Computed values

Formula  Space group  System  Theory  Remark  Result
fluorinated α-Al2O3(0001) with 15.3 F/nm²  -  reaction AlI* + 2 F* → Al vacancy + AlF2I(g) at a top Al atom (originally bonded to 3 O and 3 F), surface area of 1.37 nm² per cell  ωB97M-V//r2SCAN+rVV10  not checked against measurements  energy cost of releasing the etch product from the surface into the gas phase 3.21 eV
substitutional Si on one Al site 5.7 Å below the Al-terminated NiAl(100) surface  -  -  rev-vdW-DF2  -  height of Si relative to the top atomic plane of the clean surface -5.74 Å; Si displacement from the ideal lattice site 0.02 Å; nearest Si–Ni separation 2.41 Å; nearest Si–Al separation 2.86 Å; q_Bader(Si) 0.23 e; largest host-lattice atomic displacement u_max 0.08 Å
CCHCHCCHO* on Rh(211)  -  -  rev-vdW-DF2  -  q_Bader(ads) -0.88 e; Δφ on adsorption at 1.07 nm² per adsorbate -0.40 eV; highest harmonic wavenumber of the adsorbate 3030 cm-1
amorphous InGaZnO4 of low density (5.24 g/cm³)  -  In atom (bonded to 5 O; 3.89 Å from the defect) at interstitial H (charge -1; as H on metal; nearest metals Ga at 1.6 Å, Ga at 2.5 Å, In at 2.7 Å, Ga at 3.2 Å and Ga at 3.8 Å)  DFT (r2SCAN)  not checked against measurements; a learned potential made the glass; usually not the lowest form at this charge; without the cell's charged background, about 0.2 eV higher per unit of positive charge; with the core hole its sign may differ  initial-state In 1s core-level shift (CLS) from the mean In binding energy in the defect-free film 0.20 eV; initial-state In 1s core-level binding energy shift relative to the same atom in the defect-free structure -0.07 eV
gaseous WHCl⁺  -  cation of: chlorohydridotungsten  ωB97M-V//ωB97X-D3(BJ)  -  ground-state spin multiplicity (2S + 1) 4
aqueous cleavage of the Sb-O bond of Sb(OH)2-OSb(OH)2 (a cluster model of the native oxide of a III-V compound of Sb) by acid hydrolysis with H3O⁺  -  with 3 extra explicit water molecules and 1 M etchant, via an associative route  PBE0-D3(BJ)/SMD//B3LYP-D4  this method missed its lab check; no saddle was found, so a constrained structure stands in for it; in ωB97M-V/SMD it lies below a neighboring minimum, so is no barrier from that side; probably too high, as the hydronium must stay beside the bond  free energy of the Sb–O bond-breaking transition state TS4 relative to the isolated reactants at 25 °C 14.2 kJ mol⁻¹
an isolated pair of neutral Na and Te atoms  -  lowest electronic state found, classical scattering by the repulsive part of the potential, Te striking Na at rest, by laboratory energy  scalar-relativistic r2SCAN  not checked against measurements  nuclear stopping cross section at 655 eV 619 eV Å²; nuclear stopping cross section at 1965 eV 1120 eV Å²; nuclear stopping cross section at 6550 eV 1850 eV Å²
90° (011) domain wall with head-to-tail polarization in ferroelectric Pca2_1 HfO2  -  a twin that exchanges b and c, by the operation (a,c,b)  HSE06 on r2SCAN+rVV10 geometries  not checked against measurements  EDW 298.7 mJ/m²; coherent domain-wall motion barrier per step, with O kept in its cation tetrahedron 12.3 mJ/m²
SrZn5  Pnma  r²SCAN geometry, b < c < a setting  LAK  -  ρλ along the a axis at constant λ 21.2 ×10⁻¹⁶ Ω m²; (ρ₀λ)_b, constant mean free path 20.0 ×10⁻¹⁶ Ω m²; ρ₀λ product along c (constant mean free path approximation) 19.5 ×10⁻¹⁶ Ω m²; constant-mean-free-path ρλ (harmonic mean over the three principal axes) 20.2 ×10⁻¹⁶ Ω m²
isolated Ag⁰–Ag⁰ atom pair  -  energies in the center-of-mass system, collision at zero impact parameter, lowest state found  scalar-relativistic r2SCAN  not checked against measurements  r_min at 1000 eV 0.705 Å; r_min at 3000 eV 0.509 Å
gas-phase dissociative ionization e⁻ + InH(OMe)2 → In(OMe)2 + H⁺ + 2 e⁻  -  -  ωB97M-V//ωB97X-D3(BJ)  not checked against measurements  0 K thermochemical threshold energy 16.37 eV
substitutional As at the Co site 0.1 Å below the Co/Si-terminated CoSi(100) surface  -  -  r2SCAN+rVV10 on rescaled rev-vdW-DF2 geometries  the same calculation in rev-vdW-DF2 missed its lab check on pure metals; the slab may have a lower magnetic state; metastable, as the impurity lies lower away from the site  segregation energy ΔE_seg referenced to a like site 4.3 Å beneath the surface (negative values favour this site) -4.52 eV
indium gallium oxide (amorphous, 1 In per 1 Ga)  -  O atom (bonded to 2 In and 1 Ga; to 1 In and 2 Ga without the defect; 2.51 Å from the defect) at an O vacancy holding one H (charge +1; as H on metal; the missing O was bonded to 2 In and 2 Ga; nearest metals In at 2.2 Å, Ga at 2.4 Å, Ga at 2.4 Å, In at 2.8 Å and Ga at 3.4 Å)  DFT (r2SCAN)  such values missed their lab check; a learned potential made the glass  C_Q (e²qQ/h) of ¹⁷O 4.41 MHz; asymmetry parameter η of the electric field gradient tensor 0.25
Sn-substituted ZrO2 with the tetragonal P42/nmc structure and an Sn cation fraction of 6.25%  -  fully relaxed, single Zr30Sn2O64 SQS  HSE06 on r2SCAN+rVV10 geometries  not checked against measurements  highest occupied electronic level measured from that of the polar Pca2_1 structure, with energies lined up at the anions -0.18 eV; ΔEC relative to the polar Pca21 phase (aligned at the anions) 0.24 eV
removal of one chlorine atom from an isolated RuFCl molecule to leave RuF  -  -  CCSD(T)//ωB97X-D3(BJ)  not checked against measurements  bond dissociation energy at 0 K 4.37 eV
RuAl(110) slab with one I atom substituted at the Ru site 2.1 Å below its Al/Ru-terminated surface  -  -  rev-vdW-DF2  -  height of I relative to the top atomic plane of the clean surface -1.79 Å; I displacement from the ideal lattice site 0.36 Å; nearest I–Ru separation 2.64 Å; nearest I–Al separation 2.73 Å; q_Bader(I) -0.49 e; largest host-lattice atomic displacement u_max 0.68 Å
a regular O atom near the interface of amorphous Al2O3 on amorphous InGa3Zn2O8  -  4.0 Å into the amorphous InGa3Zn2O8 from interface 1, total charge +1, reaction: O-H → H on another O, sought towards the channel's middle  HSE06 + transition-state theory with a kT/h prefactor  one path at one site in one model; the products have a lower arrangement; not checked against measurements  log10 kr (s⁻¹, ZPE-corrected, T = 125 °C) 6.2; log10 kr (s⁻¹, ZPE-corrected, T = 400 °C) 9.2
boron carbide  Cm  F_{C} defect, Wyckoff 2a site, 4-fold coordinated by B, mean neighbour distance 1.56 Å  DFT (r2SCAN)  -  Bader charge of the F atom in charge state +3 -0.86 e; Bader charge of the F atom in charge state +1 -0.90 e; Bader charge of the F atom in charge state -1 -0.88 e
gaseous GeCl3(NCO)⁺  -  doublet, cation of: trichloro(isocyanato)germane  ωB97X-D3(BJ)  -  zero point energy (ZPE) 0.444 eV; lowest harmonic frequency 36 cm-1; highest ν_harm 2050 cm-1
neutral B atom interacting with a neutral S atom in vacuum  -  energies in the center-of-mass system, collision at zero impact parameter, lowest state found  scalar-relativistic CCSD(T)  not checked against measurements  r_min at 1000 eV 0.2833 Å; r_min at 3000 eV 0.1562 Å
zinc-blende gallium arsenide  -  P_{Ga} defect, charge +1, spin 1/2, about C3v symmetry, nucleus: As with 4 Ga at 2.45 to 2.46 Å, 3.99 Å from the atom with the most spin, mean of 6 alike  hybrid DFT (HSE06)  the isotropic part lacks core polarization; in a test radical the isotropic part was over 25% off the all-electron value  ⁷⁵As A-tensor principal value closest to zero 40.5 MHz; ⁷⁵As principal hyperfine coupling constant of intermediate magnitude 41.9 MHz; principal HFCC A(⁷⁵As), greatest in magnitude 51.2 MHz
gas-phase negative ion formation via e⁻ + RuHCl → RuCl + H⁻  -  -  B2GP-PLYP-D3(BJ)//ωB97X-D3(BJ)  not checked against measurements; a ground state's spin is unsure  0 K thermochemical threshold energy 1.79 eV
reaction WHCp2* → WH(Cp)* + (Cp)* on W(110)  -  -  harmonic transition-state theory on rev-vdW-DF2  this method missed its lab check on barriers  log10(k1/s⁻¹), forward step, T = 200 °C 10.3; log10(k1/s⁻¹), forward step, T = 300 °C 10.7; log10(k1/s⁻¹), forward step, T = 400 °C 11.0; base-10 logarithm of the per-site reverse rate constant in s⁻¹ at 300 °C and unit coverages 8.2
fragmentation of gas-phase SnF2(NH2)2⁺ to NH2⁺ and neutral SnF2(NH2)  -  -  ωB97M-V//ωB97X-D3(BJ)  not checked against measurements  energy of dissociation at 0 K 4.51 eV
BPSG with an atomic ratio B:P:Si = 3:2:14 (modeled as Si28B6P4O75)  -  reaction B-O + HCl → B-Cl + H-O of one molecule with one B-O bond, at one 1.37 Å bond picked for a low transition state, with the attacked B bonded to 3 O, and the leaving O to 1 B and 1 Si at an angle of 118° to the bond, in the product  r2SCAN+rVV10  the glass is a bond-switching model; the attacked bond doesn't fully break  internuclear distance r between the attacked boron and the leaving oxygen 1.60 Å; B–Cl_mol distance at the attacked B 1.88 Å; interatomic distance between the reacting molecule's Cl and the migrating H 2.75 Å; internuclear distance r from the migrating H to the leaving-group O 0.98 Å
the gas-phase dissociative electron attachment e⁻ + Hf(MeCp)Me(OMe) → Hf(MeCp)(OMe) + CH3⁻  -  -  r2SCAN-D4//ωB97X-D3(BJ)  not checked against measurements  0 K thermochemical threshold energy 3.21 eV
homogeneous gas-phase silylation step TaI5 + Si2H6 → Ta(SiH3)I4 + SiH3I  -  -  PW6B95-D3(BJ) on a saddle from the learned potential OrbMol-v2  not checked against measurements; DFT didn't confirm this saddle  Eel(TS) − ΣE_el(isolated reactants) for the singlet path 91.7 kJ mol⁻¹
clean Ge(111)-(2×2) with adatoms  -  neutral C atom on Ge's site, A = 1.66 nm² per surface cell  r2SCAN+rVV10  this method missed its lab check  segregation energy from the sixth atomic layer to an adatom's place (negative if favourable) 1.35 eV; segregation energy from the sixth atomic layer to the top atomic layer (a site that bears an adatom) (negative if favourable) 0.59 eV; segregation energy from the sixth atomic layer to the top atomic layer (a threefold site) (negative if favourable) -0.19 eV; energy change on moving the atom from the sixth layer to the second layer -0.40 eV; segregation energy, 6th atomic layer → 3rd atomic layer (negative = favourable) -0.16 eV
Pd2Al3  P-3m1  Al_{i} defect, non-split, open-site interstitial, lowest E_f of those found  PBEsol + dilute-defect thermodynamics  not checked against measurements  effective formation energy at 300 °C in the stoichiometric crystal 0.47 eV; apparent defect formation energy at 300 °C, 0.2 at.% excess Al 0.22 eV; apparent defect formation energy at 300 °C, 0.2 at.% excess Pd 0.78 eV
Cs adatom on a free-standing 1T-PtS2 monolayer containing a single top-layer S vacancy  -  at the saddle point for penetration through the sheet  r2SCAN+rVV10  -  sheet distortion energy (E_dist) 6.40 eV
gas-phase abstraction Ru(cymene)(tmm) + H → Ru(cyclo[C(C(CH3)2)CHCHC(CH3)CHCH])(tmm) + H2  -  cymene: p-cymene, tmm: trimethylenemethane  ωB97X-D3(BJ)  -  298 K reaction entropy at 1 bar 21.6 J/(mol K); ΔZPE of reaction -10.6 kJ mol⁻¹
Pt(111): C2H2* → 2 CH*  -  -  harmonic transition-state theory on RPBE//rev-vdW-DF2  no saddle, as the path falls straight to the products  log10(k1/s⁻¹), forward step, T = 200 °C 3.1; log10(k1/s⁻¹), forward step, T = 300 °C 4.8; log10(k1/s⁻¹), forward step, T = 400 °C 6.0; base-10 logarithm of the per-site reverse rate constant in s⁻¹ at 300 °C and unit coverages -1.2; log10 of the probability of reaction per surface impingement from the gas at 300 °C 0.0